First-principles data

LAK run on VWCN [#160], uniaxially strained by -1% along [0001] finished: DOS within ~0.2 eV of EF = 0.421 states/eV per atom, mean Fermi speed = 4.654 10⁵ m/s